Relaxed structures from a DFT study of CH3OH adsorbed on Rh(111) precovered with 11.9 O per nm²

They can include metastable forms and reference structures, such as a clean host or a free molecule. Learned potentials proposed many of the starting structures, and made any amorphous part.

A slab (CH4O13Rh64), relaxed in rev-vdW-DF2 with the first 32 atoms held:
82
Lattice="10.7803 0 0 -5.3901 9.336 0 0 0 25" pbc="T T F"
Rh 0 1.556 6
Rh 2.695 1.556 6
Rh 5.39 1.556 6
Rh 8.085 1.556 6
Rh -1.347 3.89 6
Rh 1.347 3.89 6
Rh 4.043 3.89 6
Rh 6.738 3.89 6
Rh -2.695 6.224 6
Rh 0 6.224 6
Rh 2.695 6.224 6
Rh 5.39 6.224 6
Rh -4.043 8.558 6
Rh -1.348 8.558 6
Rh 1.348 8.558 6
Rh 4.043 8.558 6
Rh 1.347 0.778 8.2
Rh 4.043 0.778 8.2
Rh 6.738 0.778 8.2
Rh 9.433 0.778 8.2
Rh 0 3.112 8.2
Rh 2.695 3.112 8.2
Rh 5.39 3.112 8.2
Rh 8.085 3.112 8.2
Rh -1.347 5.446 8.2
Rh 1.347 5.446 8.2
Rh 4.043 5.446 8.2
Rh 6.738 5.446 8.2
Rh -2.695 7.78 8.2
Rh 0 7.78 8.2
Rh 2.695 7.78 8.2
Rh 5.39 7.78 8.2
Rh 1.35 6.997 10.34
Rh -5.386 9.327 10.344
Rh -2.7 9.326 10.342
Rh -1.342 2.335 10.379
Rh 1.349 2.326 10.372
Rh 4.043 2.335 10.385
Rh 6.741 2.335 10.377
Rh -0.003 4.663 10.382
Rh 2.701 4.66 10.379
Rh 5.401 4.675 10.372
Rh 8.077 4.673 10.375
Rh -4.041 7 10.425
Rh -1.35 7.002 10.388
Rh 4.047 7.005 10.391
Rh 0.002 9.332 10.382
Rh 2.697 9.331 10.383
Rh 0.006 1.614 12.586
Rh 2.679 1.616 12.598
Rh -1.294 3.894 12.595
Rh 1.34 3.869 12.577
Rh 3.969 3.9 12.596
Rh 0.067 6.231 12.595
Rh 2.611 6.236 12.589
Rh 1.343 8.477 12.6
Rh -1.345 8.572 12.613
Rh 4.031 8.566 12.604
Rh 5.387 1.547 12.683
Rh 8.073 1.546 12.683
Rh 6.727 3.905 12.751
Rh -2.649 6.232 12.773
Rh 5.334 6.237 12.776
Rh -4.05 8.599 12.912
O 6.732 0.666 13.839
O 4.001 0.797 13.826
O 9.467 0.795 13.814
O 1.34 1.004 13.92
O 5.273 3.121 13.857
O 8.182 3.118 13.854
O -1.178 5.41 13.861
O 3.863 5.42 13.86
O 6.732 5.461 13.916
O 1.335 6.998 13.944
O -2.565 7.804 13.933
O 5.248 7.806 13.936
O 1.161 3.624 14.778
H 1.269 2.657 14.922
H 1.649 5.419 15.655
H 2.91 4.151 15.832
C 1.832 4.356 15.838
H 1.38 4.058 16.794

A slab (CH4O13Rh64), relaxed in rev-vdW-DF2 with the first 32 atoms held:
82
Lattice="10.7803 0 0 -5.3901 9.336 0 0 0 25" pbc="T T F"
Rh 0 1.556 6
Rh 2.695 1.556 6
Rh 5.39 1.556 6
Rh 8.085 1.556 6
Rh -1.347 3.89 6
Rh 1.347 3.89 6
Rh 4.043 3.89 6
Rh 6.738 3.89 6
Rh -2.695 6.224 6
Rh 0 6.224 6
Rh 2.695 6.224 6
Rh 5.39 6.224 6
Rh -4.043 8.558 6
Rh -1.348 8.558 6
Rh 1.348 8.558 6
Rh 4.043 8.558 6
Rh 1.347 0.778 8.2
Rh 4.043 0.778 8.2
Rh 6.738 0.778 8.2
Rh 9.433 0.778 8.2
Rh 0 3.112 8.2
Rh 2.695 3.112 8.2
Rh 5.39 3.112 8.2
Rh 8.085 3.112 8.2
Rh -1.347 5.446 8.2
Rh 1.347 5.446 8.2
Rh 4.043 5.446 8.2
Rh 6.738 5.446 8.2
Rh -2.695 7.78 8.2
Rh 0 7.78 8.2
Rh 2.695 7.78 8.2
Rh 5.39 7.78 8.2
Rh 6.745 2.33 10.348
Rh -1.34 6.998 10.348
Rh -5.383 9.333 10.348
Rh 5.379 0.007 10.373
Rh -1.337 2.332 10.387
Rh 1.336 2.341 10.372
Rh 4.049 2.325 10.388
Rh 0.007 4.66 10.388
Rh 2.699 4.662 10.352
Rh 5.4 4.666 10.386
Rh 8.075 4.674 10.377
Rh -4.036 6.994 10.388
Rh 1.357 7 10.387
Rh 4.031 7.008 10.371
Rh -2.685 9.334 10.388
Rh 2.701 9.328 10.388
Rh 2.721 1.542 12.607
Rh 5.349 1.539 12.639
Rh -0.009 1.597 12.624
Rh -1.323 3.874 12.611
Rh 1.302 3.869 12.647
Rh 6.731 3.934 12.636
Rh -2.737 6.208 12.638
Rh 5.416 6.209 12.609
Rh 2.694 6.272 12.632
Rh 1.373 8.545 12.607
Rh 4.002 8.538 12.632
Rh -1.354 8.604 12.638
Rh 8.062 1.57 12.727
Rh 4.021 3.905 12.716
Rh -0.024 6.239 12.717
Rh -4.064 8.569 12.717
O 1.373 5.447 13.85
O 6.69 0.73 13.856
O 1.366 0.84 13.856
O 9.453 0.758 13.851
O 2.658 3.063 13.856
O 5.406 3.104 13.856
O 8.096 3.179 13.853
O -1.394 5.402 13.853
O 4.062 5.509 13.854
O 5.346 7.732 13.854
O -2.678 7.77 13.857
O 0.018 7.843 13.854
O 0.035 2.964 15.438
H 0.623 2.195 15.547
H -0.263 4.823 16.22
H 1.444 4.287 16.274
C 0.397 3.965 16.397
H 0.243 3.599 17.426

A slab (CH4O13Rh64), relaxed in rev-vdW-DF2 with the first 32 atoms held:
82
Lattice="10.7803 0 0 -5.3901 9.336 0 0 0 25" pbc="T T F"
Rh 0 1.556 6
Rh 2.695 1.556 6
Rh 5.39 1.556 6
Rh 8.085 1.556 6
Rh -1.347 3.89 6
Rh 1.347 3.89 6
Rh 4.043 3.89 6
Rh 6.738 3.89 6
Rh -2.695 6.224 6
Rh 0 6.224 6
Rh 2.695 6.224 6
Rh 5.39 6.224 6
Rh -4.043 8.558 6
Rh -1.348 8.558 6
Rh 1.348 8.558 6
Rh 4.043 8.558 6
Rh 1.347 0.778 8.2
Rh 4.043 0.778 8.2
Rh 6.738 0.778 8.2
Rh 9.433 0.778 8.2
Rh 0 3.112 8.2
Rh 2.695 3.112 8.2
Rh 5.39 3.112 8.2
Rh 8.085 3.112 8.2
Rh -1.347 5.446 8.2
Rh 1.347 5.446 8.2
Rh 4.043 5.446 8.2
Rh 6.738 5.446 8.2
Rh -2.695 7.78 8.2
Rh 0 7.78 8.2
Rh 2.695 7.78 8.2
Rh 5.39 7.78 8.2
Rh -5.376 9.333 10.347
Rh 5.386 0.005 10.367
Rh -1.342 2.333 10.38
Rh 1.354 2.331 10.392
Rh 4.059 2.339 10.383
Rh 6.732 2.343 10.374
Rh 0.006 4.657 10.367
Rh 2.708 4.664 10.351
Rh 5.394 4.67 10.427
Rh 8.077 4.673 10.37
Rh -1.344 7 10.376
Rh 1.355 7.001 10.377
Rh 4.036 6.988 10.372
Rh 6.739 6.988 10.372
Rh -2.694 9.334 10.386
Rh 2.702 9.334 10.356
Rh 4.029 8.609 12.491
Rh 2.638 1.546 12.598
Rh 8.148 1.512 12.579
Rh -0.009 1.564 12.587
Rh 1.303 3.849 12.595
Rh -1.307 3.853 12.579
Rh 2.676 6.262 12.626
Rh 1.44 8.548 12.592
Rh -4.106 8.637 12.584
Rh -2.717 6.237 12.738
Rh 0 6.219 12.65
Rh -1.345 8.579 12.699
Rh 5.422 1.543 12.795
Rh 3.996 3.9 12.845
Rh 6.759 3.879 12.788
Rh 5.347 6.294 12.804
O 8.239 3.009 13.846
O -1.303 5.37 13.84
O 1.341 5.406 13.817
O 0.093 7.794 13.819
O -2.786 7.877 13.843
O 6.917 0.691 13.877
O 3.946 0.792 13.874
O 2.532 3.027 13.885
O 6.735 5.477 13.928
O 3.941 5.557 13.935
O 5.265 8.02 13.895
O 5.403 3.103 13.963
O -0.226 1.312 14.756
H -0.023 0.373 14.961
H -0.085 3.203 15.544
C 0.257 2.195 15.802
H 1.353 2.172 15.86
H -0.2 1.88 16.75

A slab (CH4O13Rh64), relaxed in rev-vdW-DF2 with the first 32 atoms held:
82
Lattice="10.7803 0 0 -5.3901 9.336 0 0 0 25" pbc="T T F"
Rh 0 1.556 6
Rh 2.695 1.556 6
Rh 5.39 1.556 6
Rh 8.085 1.556 6
Rh -1.347 3.89 6
Rh 1.347 3.89 6
Rh 4.043 3.89 6
Rh 6.738 3.89 6
Rh -2.695 6.224 6
Rh 0 6.224 6
Rh 2.695 6.224 6
Rh 5.39 6.224 6
Rh -4.043 8.558 6
Rh -1.348 8.558 6
Rh 1.348 8.558 6
Rh 4.043 8.558 6
Rh 1.347 0.778 8.2
Rh 4.043 0.778 8.2
Rh 6.738 0.778 8.2
Rh 9.433 0.778 8.2
Rh 0 3.112 8.2
Rh 2.695 3.112 8.2
Rh 5.39 3.112 8.2
Rh 8.085 3.112 8.2
Rh -1.347 5.446 8.2
Rh 1.347 5.446 8.2
Rh 4.043 5.446 8.2
Rh 6.738 5.446 8.2
Rh -2.695 7.78 8.2
Rh 0 7.78 8.2
Rh 2.695 7.78 8.2
Rh 5.39 7.78 8.2
Rh 6.745 2.33 10.348
Rh 2.702 4.665 10.349
Rh -1.341 6.998 10.348
Rh 5.38 0.006 10.377
Rh -1.338 2.333 10.387
Rh 1.336 2.34 10.371
Rh 4.049 2.326 10.388
Rh 0.006 4.66 10.388
Rh 5.4 4.666 10.388
Rh 8.074 4.675 10.373
Rh -4.036 6.994 10.388
Rh 1.358 7 10.387
Rh 4.031 7.009 10.372
Rh -5.386 9.33 10.352
Rh -2.686 9.334 10.386
Rh 2.702 9.328 10.388
Rh 2.721 1.541 12.609
Rh 5.348 1.541 12.637
Rh -0.001 1.604 12.632
Rh -1.323 3.877 12.607
Rh 1.307 3.87 12.632
Rh 6.731 3.936 12.638
Rh -2.737 6.207 12.639
Rh 5.416 6.211 12.607
Rh 2.686 6.266 12.625
Rh 1.371 8.543 12.611
Rh 3.997 8.538 12.647
Rh -1.354 8.603 12.636
Rh 8.061 1.571 12.717
Rh 4.021 3.901 12.718
Rh -0.024 6.239 12.727
Rh -4.064 8.573 12.716
O 9.458 0.779 13.85
O 6.69 0.735 13.852
O 1.366 0.841 13.854
O 2.65 3.064 13.854
O 5.407 3.103 13.857
O 8.103 3.176 13.854
O -1.395 5.398 13.856
O 1.367 5.426 13.851
O 4.061 5.509 13.856
O 5.353 7.731 13.857
O -2.679 7.772 13.856
O 0.011 7.848 13.853
O 2.721 7.641 15.433
H 3.335 6.894 15.555
H 7.721 0.147 16.213
H 4.057 9.021 16.295
C 3.023 8.653 16.401
H 2.868 8.279 17.425

A slab (CH4O13Rh64), relaxed in rev-vdW-DF2 with the first 32 atoms held:
82
Lattice="10.7803 0 0 -5.3901 9.336 0 0 0 25" pbc="T T F"
Rh 0 1.556 6
Rh 2.695 1.556 6
Rh 5.39 1.556 6
Rh 8.085 1.556 6
Rh -1.347 3.89 6
Rh 1.347 3.89 6
Rh 4.043 3.89 6
Rh 6.738 3.89 6
Rh -2.695 6.224 6
Rh 0 6.224 6
Rh 2.695 6.224 6
Rh 5.39 6.224 6
Rh -4.043 8.558 6
Rh -1.348 8.558 6
Rh 1.348 8.558 6
Rh 4.043 8.558 6
Rh 1.347 0.778 8.2
Rh 4.043 0.778 8.2
Rh 6.738 0.778 8.2
Rh 9.433 0.778 8.2
Rh 0 3.112 8.2
Rh 2.695 3.112 8.2
Rh 5.39 3.112 8.2
Rh 8.085 3.112 8.2
Rh -1.347 5.446 8.2
Rh 1.347 5.446 8.2
Rh 4.043 5.446 8.2
Rh 6.738 5.446 8.2
Rh -2.695 7.78 8.2
Rh 0 7.78 8.2
Rh 2.695 7.78 8.2
Rh 5.39 7.78 8.2
Rh 5.394 0.002 10.389
Rh 8.086 0.001 10.389
Rh -1.337 2.334 10.372
Rh 1.349 2.326 10.37
Rh 4.037 2.336 10.378
Rh 6.738 2.325 10.363
Rh 0.006 4.669 10.385
Rh 2.694 4.669 10.389
Rh 5.404 4.679 10.364
Rh 8.076 4.677 10.367
Rh -4.039 7.002 10.413
Rh -1.347 7.014 10.352
Rh 1.352 6.998 10.379
Rh 4.045 7.016 10.352
Rh -2.692 9.323 10.371
Rh 5.389 9.322 10.373
Rh 0.008 1.624 12.573
Rh 2.667 1.624 12.575
Rh -1.315 3.887 12.567
Rh 1.338 3.891 12.589
Rh 3.99 3.889 12.569
Rh 6.729 3.972 12.632
Rh 0.021 6.176 12.606
Rh 2.66 6.173 12.605
Rh 5.375 1.593 12.703
Rh 8.08 1.589 12.697
Rh -2.712 6.181 12.655
Rh 5.395 6.183 12.656
Rh 1.338 8.544 12.694
Rh -1.373 8.545 12.79
Rh 4.051 8.541 12.79
Rh -4.051 8.597 12.792
O 5.346 3.21 13.839
O 8.111 3.206 13.835
O -1.284 5.377 13.845
O 3.976 5.381 13.846
O 6.73 0.788 13.861
O 3.958 0.885 13.863
O 9.5 0.882 13.859
O 1.339 0.973 13.883
O -2.725 7.689 13.913
O 0.033 7.679 13.873
O 2.645 7.677 13.871
O 5.407 7.691 13.915
O 1.148 3.664 14.775
H 1.383 2.737 14.991
H 1.263 5.567 15.541
C 1.652 4.573 15.79
H 2.749 4.588 15.795
H 1.253 4.252 16.762
